PBE gives Zn substituting for Pt in Fe4PtNi3 (space group Cmmm) (1 in 4) a lattice constant a of 5.105 Å, a lattice constant b of 7.326 Å, a lattice constant c of 5.115 Å, a mean distance from the doped site to its 12 nearest neighbours of 2.560 Å and a change in volume per atom of -0.867 %. EAM (force field) gives cubic Cu4Zr3Pd (space group Im-3m) a volume of 16 Å³/atom. GFN1-xTB (tight binding) predicts that neutral antisite carbon on the silicon sublattice (next to 4 Ge) in trigonal Si2Ge5C (space group P3m1) (32-atom host supercell) has a density of states within about 0.4 eV of the Fermi level of 0.176 states/eV per atom. PBE predicts that orthorhombic HfTiSi4 (010) (space group Amm2) (7.2 Å slab) has a work function of 4.5 eV. LDA gives CaF2-type CoSi2 (111) (15.3 Å slab) a work function of 5.3 eV. As measured, CoSi2 (Fm-3m) has a work function of 4.62 eV (polycrystal). PBE predicts that B20 RuSi has a volume of 13 Å³/atom. r2SCAN predicts that a neutral chlorine monovacancy in trigonal Cs2CoNiCl6 (space group P-3m1) (30-atom host supercell) has a net spin moment of the cell of 14 μB and a largest spin moment on one atom of 2.597 μB. SCAN gives a neutral In-on-As antisite (next to 1 Ga and 3 In) in InGaPAs (space group P3m1) (32-atom cell, from the pure elements) (remark: doubtful: it includes the strain energy of another functional's geometry) a defect formation energy of 1.6 eV. PBE predicts that a chromium substitutional on tantalum in hexagonal TaSiC2 (space group P63mc) (sublattice concentration 1/8) has a density of states within about 0.4 eV of the Fermi level of 0.354 states/eV per atom, a spin polarisation near the Fermi level of 4.78 %, a net spin moment of the cell of 2.117 μB and a largest spin moment on one atom of 1.885 μB. WC gives a selenium substitutional on antimony (site 2 of 2) in trigonal Ga3AsSb2 (space group P3m1) (sublattice concentration 1/8) (remark: doubtful: it includes the strain energy of another functional's geometry) a substitution energy of -0.2 eV. r2SCAN gives Heusler MnNi2Sb (110) (space group Fm-3m) (4.2 Å slab) a density of states within about 0.2 eV of the Fermi level of 0.611 states/eV per atom, a spin polarisation near the Fermi level of -50.72 % and a largest spin moment on one atom of 4.056 μB. PBEsol predicts that an indium substitutional on platinum in tetragonal Li2PtH4 (space group I4/mmm) (sublattice concentration 1/4) has a substitution energy of 2.9 eV.